Simulation summary

When layer of I adatoms on the Si-terminated (110) surface of Mo5Si3 (supercell area of 1.01 nm²) is calculated with harmonic free energies on rev-vdW-DF2 (remark: not checked against measurements; rough, and ignores reactions), the thermodynamic equilibrium coverage (T = 200 °C, p = 10 Pa I2) is 7.0 per nm², the thermodynamic equilibrium coverage (T = 300 °C, p = 10 Pa I2) is 7.0 per nm² and the thermodynamic equilibrium coverage (T = 400 °C, p = 10 Pa I2) is 7.0 per nm².
We ran harmonic free energies on rev-vdW-DF2 on an overlayer of Br atoms on the mixed Mo/Si termination of tetragonal MoSi2(110) (supercell area of 1.25 nm²) (remark: not checked against measurements; rough, and ignores reactions; a lower bound, as no denser layer was counted) and found that its thermodynamic equilibrium coverage (T = 200 °C, p = 10 Pa Br2) is 8.8 per nm², its thermodynamic equilibrium coverage (T = 300 °C, p = 10 Pa Br2) is 7.2 per nm² and its thermodynamic equilibrium coverage (T = 400 °C, p = 10 Pa Br2) is 7.2 per nm².